First-principles data

When rhombohedral ordered Mg₀.₂₅Zn₀.₇₅Rh in R-3m is calculated with r2SCAN meta-GGA, the volume is 13.6 Å³/atom.
We ran r2SCAN+rVV10 on monoclinic NaLiPbSe₂ in C2/m and found that its volume is 25.2 Å³/atom.
When cubic Y₄NiGa₁₂ in Im-3m is calculated with r2SCAN meta-GGA, the volume is 18.2 Å³/atom.
When tetragonal V₄CrNi in P4/mmm is calculated with r2SCAN meta-GGA, the volume is 12.6 Å³/atom.
When tetragonal VPd₁₅Bi₄ in P4/mmm is calculated with r2SCAN meta-GGA, the volume is 16.7 Å³/atom.
We ran r2SCAN meta-GGA on monoclinic Rb₂SrAs₂O₇ in C2/c and found that its volume is 17.6 Å³/atom.
We ran r2SCAN meta-GGA on tetragonal La₂Rh₅Zn₂Bi in P4/mbm and found that its volume is 18.2 Å³/atom.
When ZrTi2Pd4P4 in Pm is calculated with r2SCAN meta-GGA, the volume is 15.8 Å³/atom.